First-principles data

Mg₃Zn₇Ga₂ (R3̄m) was studied in r2SCAN meta-GGA, where its electronic density of states at the Fermi level N(E_F) equals 0.28 per eV per atom.
Within r2SCAN meta-GGA, Rb₅Ni₂O₄ (P1̄) is found to have a NN Ni–O separation of 1.75 angstrom and a NN Rb–O separation of 2.77 angstrom.
Within r2SCAN meta-GGA, LiRhZnSn (F4̄3m) is found to have a Rh 4d electron count per atom (filled states) of 8.7, an occupied Rh 4d band centre relative to E_F of -2.52 eV, a Zn 3d electron count per atom (filled states) of 10, an occupied Zn 3d band centre relative to E_F of -7.50 eV, a Sn 5s electron count per atom (filled states) of 1.4 and an occupied Sn 5s band centre relative to E_F of -8.27 eV.
NbMoIrPt (Pmmm) was studied in r2SCAN meta-GGA, where its mean Bader atomic volume of niobium equals 12.1 Å3, its mean Bader atomic volume of molybdenum equals 13.6 Å3, its mean Bader atomic volume of iridium equals 17.9 Å3 and its mean Bader atomic volume of platinum equals 17.9 Å3.
Pd8SnAs2 (P-1) was studied in r2SCAN meta-GGA, where its elastic modulus c45 equals -8.2 GPa, its elastic modulus c46 equals 4.2 GPa and its elastic modulus c56 equals 2.9 GPa.
Within r2SCAN+rVV10, BaAl4Te7 (Pc) is found to have a B/G of 2.12, a longitudinal acoustic velocity of 3.09 km s⁻¹, a transverse sound velocity of 1.66 km s⁻¹, a v_m of 1.86 km s⁻¹, a Θ_D of 171 K and a κ_min of 0.34 W/m·K.
Within r2SCAN shifted to the HSE06 gap, NaMg2TcN4 (Pmn21) is found to have a refractive index along the a axis at 589 nm of 2.51, a b-axis refractive index at 589 nm of 2.54 and a refractive index along the c axis at 589 nm of 2.52.
BiGe2Te4 (Cmcm) was studied in r2SCAN+rVV10, where its ΔE_f equals -0.03 eV/atom.
U₃VSb₅ (P6₃/mcm) was studied in r2SCAN meta-GGA, where its mean Bader atomic volume of uranium equals 22.7 Å3, its mean Bader atomic volume of vanadium equals 12.9 Å3 and its mean Bader atomic volume of antimony equals 29.7 Å3.
Within r2SCAN meta-GGA, LaAuIn₄ (Cmcm) is found to have a La 5d contribution to N(E_F) in states per eV per La atom of 0.58, a La 4f contribution to N(E_F) in states per eV per La atom of 0.15, an Au 5d contribution to N(E_F) in states per eV per Au atom of 0.079, an In 5s contribution to N(E_F) in states per eV per In atom of 0.098 and an In 5p contribution to N(E_F) in states per eV per In atom of 0.24.
C₁₀H₁₅N₉Zn (P1̄) was studied in r2SCAN+rVV10, where its V/N equals 9.3 A^3/atom.
Within r2SCAN meta-GGA, Sr4(BO3)2(O2) (P-1) is found to have an n-type DOS effective mass of 0.87 m₀, an effective density of states at the conduction band edge at 300 K of 2e+19 per cm³, a spacing of the two lowest CBs of 0.60 eV, a hole effective mass of 19 m₀, a valence band DOS mass of 9.9 m₀ and an effective density of states at the valence band edge at 300 K of 7.8e+20 per cm³.